Calculated properties

Formula & Space group & Functional & Mean atomic volume [Å^3/atom] \\
\hline
Ca3 La1 Pt8 & R3m & r2SCAN meta-GGA & 19.0 \\
Be13 La1 & Fm-3c & r2SCAN meta-GGA & 10.1 \\
Mo2 O8 Rb1 Tb1 & P-3m1 & r2SCAN meta-GGA & 20.0 \\
Ge4 Ir1 La2 Ni3 & P4mm & r2SCAN meta-GGA & 17.6 \\
PdAu2Zn5 & I4/mmm & r2SCAN meta-GGA & 14.8 \\
Ta3Ru4Zn & P4/mmm & r2SCAN meta-GGA & 15.1 \\
BaCuSnSb & Cmcm & r2SCAN+rVV10 & 27.0 \\
C$_{18}$H$_{8}$BrClF$_{2}$O$_{3}$ & P-1 & r2SCAN+rVV10 & 11.4 \\